r2SCAN + one-dimensional multiphonon theory with HSE06 coupling predicts that a pair made of the vacancy and interstitial F (V_Ge–F_i) in diamond-cubic Ge (Fd-3m) (total magnetization (μB): 1 for q = 0, 2 for q = -1) (remark: the spin is unsure; depends on the cell's size; from an extrapolated curve; other routes probably dominate; such values missed their lab check badly, and real capture can be far faster) has an electron capture cross-section σn at room temperature via direct multiphonon emission, defect charge q = 0 before capture of 3.6e-17 cm².
DD-r2SCAN + one-dimensional multiphonon theory with HSE06 coupling predicts that Ga on N's site in wurtzite GaN (P63mc) (net spin 1 μB at charge -1 and 0 μB at charge -2) (remark: the carrier changes its orbital on the way; other routes probably dominate; such values missed their lab check badly, and real capture can be far faster) has an electron capture cross-section σn at room temperature via direct multiphonon emission, defect charge q = -1 before capture of 3.2e-20 cm².
HSE06 + one-dimensional multiphonon theory predicts that a vacancy of C in C (Fd-3m) (net spin 3 μB at charge -1 and 2 μB at charge -2) (remark: from an extrapolated curve; other routes probably dominate; such values missed their lab check badly, and real capture can be far faster) has an electron capture cross-section σn at room temperature via direct multiphonon emission, defect charge q = -1 before capture of 6.3e-21 cm², an electron capture cross-section σn at 150 K via direct multiphonon emission, defect charge q = -1 before capture of 5.8e-22 cm², an electron capture cross-section σn at 450 K via direct multiphonon emission, defect charge q = -1 before capture of 2.4e-20 cm², an electron capture coefficient Cn at room temperature by direct multiphonon capture, initial charge state -1 of 1.1e-13 cm³/s and an apparent activation energy for thermally activated electron capture, from σn(T) near 300 K, capture at charge -1 of 0.09 eV.
DD-r2SCAN + one-dimensional multiphonon theory with HSE06 coupling gives a B dopant on a Si site (B_Si) in alpha-quartz SiO2 (P3_221) (total magnetic moment 2 μB for q = +1 and 1 μB for q = 0, metastable configuration at q = +1) (remark: the same atoms are lower as another defect; the carrier changes its orbital on the way; from an extrapolated curve; near or past the s-wave limit, so it only shows fast capture; such values missed their lab check badly, and real capture can be far faster) a hole-capture cross section of the 0 charge state at room temperature, direct multiphonon process of 2e-14 cm².